* near-interfacial V_O in an amorphous HfO2/InGaZnO4 bilayer, both layers amorphous, 1.5 Å into the amorphous HfO2 from interface 2, total charge 0, reaction: the O vacancy + H2 → 2 H on its cations: r²SCAN (remark: one path at one site in one model; the reactants have a lower arrangement; not checked against measurements) ΔE‡ (forward) 0.46 eV, reaction energy ΔEr (EFS − EIS) -0.57 eV
* dangling bond on an As atom bonded to one Al, one Ga and one In, near the interface of Al2O3 with As-terminated In0.5Ga0.5As(001), 1.0 Å into the In0.5Ga0.5As from interface 2, the lower As-terminated (001) face of In0.5Ga0.5As against Al2O3, total charge 0, reaction: As• + H2 → As-H + H: RPBE (remark: one path at one site in one model; the released atom ends up bonded, not free; no saddle lies above both ends; not checked against measurements) ΔE‡ (forward) 0.83 eV
* an O vacancy near the interface of HfO2/SiO2 on Si(001) (model 2), 0.8 Å into the amorphous SiO2 from interface 1, the upper (001) face of Si against SiO2, total charge 0, reaction: Si-Si + H2O → Si-OH + H-Si: r²SCAN (remark: one path at one site in one model; not checked against measurements) ΔE‡ (forward) 1.08 eV, energy of the transition state relative to the final state 2.80 eV, reaction energy ΔEr (EFS − EIS) -1.73 eV
* an N dangling bond (backed by three Ga) near the interface of SiO2 on GaN(1-100), 0.8 Å into the GaN from interface 1, total charge 0, reaction: N• + H2 → N-H + H: RPBE (remark: one path at one site in one model; not checked against measurements) ΔE‡ (forward) 0.02 eV
* dangling bond of a carbon antisite (top-layer silicon site, bonded to three carbon atoms) near the polar-face 4H-SiC–SiO2 interface of model 4, 0.9 Å into the 4H-SiC from interface 1, the Si face, (0001), of 4H-SiC against SiO2, total charge 0, reaction: C• + H2O → C-OH + H: HSE06 (remark: one path at one site in one model; not checked against measurements) ΔE‡ (forward) 2.40 eV, energy of the transition state relative to the final state 0.87 eV, reaction energy ΔEr (EFS − EIS) 1.53 eV
* O vacancy near the Si(001)/SiO2 boundary (model no. 2), 1.4 Å into the Si from interface 1, total charge 0, reaction: Si-Si + NH3 → Si-NH2 + H-Si: r²SCAN (remark: one path at one site in one model; the bonds that change differ from those named; may include a change elsewhere in the stack; not checked against measurements) ΔE‡ (forward) 1.18 eV, energy of the transition state relative to the final state 0.82 eV, reaction energy ΔEr (EFS − EIS) 0.36 eV
* an O vacancy near the interface of amorphous SiO2 on amorphous InGaZnO4 (model 2), 2.3 Å into the amorphous InGaZnO4 from interface 1, total charge +2, reaction: H in the O vacancy + H on a nearby anion → the vacancy + H2: r²SCAN (remark: one path at one site in one model; an end point may not be fully relaxed; may include a change elsewhere in the stack; the reactants have a lower arrangement; not checked against measurements) ΔE‡ (forward) 0.95 eV
* dangling bond of Ge3≡Ge• type near the Ge(001)/GeO2 interface, 1.5 Å into the Ge from interface 2, total charge +1, reaction: Ge-H + H on an anion → bare Ge + H2: r²SCAN (remark: one path at one site in one model; a higher saddle may be missing; the reactants have a lower arrangement; a lower spin state wasn't relaxed; not checked against measurements) ΔE‡ (forward) 1.33 eV
* undercoordinated Si atom (two bonds to O, one to Si, one dangling) near the boundary between SiO2 and the (110) surface of Si0.75Ge0.25 strained to a Si substrate, 1.4 Å into the amorphous SiO2 from interface 1, total charge 0, reaction: Si-H → bare Si + H on a nearby anion: RPBE (remark: one path at one site in one model; the same calculation in HSE06 missed its lab check) ΔE‡ (forward) 3.11 eV, energy of the transition state relative to the final state 0.87 eV, reaction energy ΔEr (EFS − EIS) 2.24 eV
* near-interfacial V_O in an amorphous Al2O3/InGa3Zn2O8 bilayer, both layers amorphous, 0.8 Å into the amorphous InGa3Zn2O8 from interface 2, total charge +1, reaction: H in the O vacancy → the vacancy + H on a nearby anion: HSE06 (remark: one path at one site in one model; not checked against measurements) ΔE‡ (forward) 1.92 eV, energy of the transition state relative to the final state 0.95 eV, reaction energy ΔEr (EFS − EIS) 0.97 eV
* near-interface Si dangling-bond defect (two Ge neighbors, one Si neighbor) in HfO2/SiO2/strained Si0.75Ge0.25(001) (lattice-matched in plane to Si), 0.6 Å into the Si0.75Ge0.25 from interface 4, the lower (001) face of Si0.75Ge0.25 against SiO2, total charge -1, reaction: Si-H + H in a bond of the channel → bare Si + H2: r²SCAN (remark: one path at one site in one model; the bonds that change differ from those named; the same calculation in HSE06 missed its lab check) ΔE‡ (forward) 1.00 eV, energy of the transition state relative to the final state 0.30 eV, reaction energy ΔEr (EFS − EIS) 0.70 eV
* N3≡Si• dangling bond near the Si3N4/Al0.25Ga0.75N polar-face interfaces, 1.0 Å into the amorphous Si3N4 from interface 2, the N face, (000-1), of Al0.25Ga0.75N against Si3N4, total charge 0, reaction: Si• + HF → Si-F + H: LC-ωPBE (remark: one path at one site in one model; the released atom ends up bonded, not free; the start is hardly a minimum; not checked against measurements) ΔE‡ (forward) 0.01 eV
* dangling bond of Ge3≡Ge• type near the Ge(001)/Al2O3 interface, 0.7 Å into the Ge from interface 1, the upper (001) face of Ge against Al2O3, total charge +1, reaction: among the atoms of Ge-H + H in a bond of the channel, a step that breaks Ge-Ge, Ge-H, Ge-O and Ge-H and forms Ge-Ge, Ge-O and O-H: HISS (remark: one path at one site in one model; a more direct path may be much lower; an end point may not be fully relaxed; the start is hardly a minimum; more than one step, with one saddle converged; not checked against measurements) ΔE‡ (forward) 0.08 eV
* an N dangling bond (backed by three Ga) near the interface of Al2O3 on Al0.25Ga0.75N(0001), 1.0 Å into the Al0.25Ga0.75N from interface 2, the N face, (000-1), of Al0.25Ga0.75N against Al2O3, total charge 0, reaction: N-H + H′2 → N-H′ + HH′: HISS (remark: one path at one site in one model; more than one step, with one saddle converged; not checked against measurements) ΔE‡ (forward) 2.13 eV, energy of the transition state relative to the final state 2.13 eV
* dangling bond of Si3≡Si• type near the Si(001)/HfO2 interface, 0.6 Å into the Si from interface 1, the upper (001) face of Si against HfO2, total charge 0, reaction: among the atoms of Si• + HF, a step that breaks Si-Si, Hf-F and O-H and forms Si-F, Si-H and O-Hf: r2SCAN+rVV10 (remark: one path at one site in one model; a more direct path may be much lower; an end point may not be fully relaxed; more than one step, with one saddle converged; not checked against measurements) ΔE‡ (forward) 1.41 eV
* near-interface N dangling bond back-bonded to two Al and one Ga for SiO2 on polar Al0.25Ga0.75N faces, 0.8 Å into the Al0.25Ga0.75N from interface 2, the N face, (000-1), of Al0.25Ga0.75N against SiO2, total charge 0, reaction: N• + H2 → N-H + H: r2SCAN+rVV10 (remark: one path at one site in one model; not checked against measurements) ΔE‡ (forward) 0.05 eV, energy of the transition state relative to the final state 0.56 eV, reaction energy ΔEr (EFS − EIS) -0.51 eV